Computed values

1. GaAlSb₂ in R3m, at 3 GPa: DFT-PBEsol lattice constant a 4.272 Å, lattice constant c 20.92 Å, density 5.127 g/cm³, mean distance to the nearest neighbour 2.611 Å, mean distance from the Sb site to its 4 nearest neighbours 2.616 Å
2. Sr₂HfTiO₆ in I4/m: MACE-MPA-0+D3(BJ) (machine-learned potential) lowest optical phonon at the zone centre (negative if imaginary) -37.10 cm⁻¹
3. GaAlNAs in Pmm2: DFT-PBE density of states within about 0.2 eV of the Fermi level 0.155 states/eV per atom, mean Fermi velocity 4.463 10⁵ m/s
4. HfSn₂GeO₈ in Pmmm, (100) plane strained biaxially by +0.8%: DFT-PBEsol lattice constant a 3.117 Å, lattice constant b 6.715 Å, lattice constant c 6.745 Å, density 7.251 g/cm³, mean distance to the nearest neighbour 2.012 Å, shortest distance from Ge to its first shell of neighbours 1.968 Å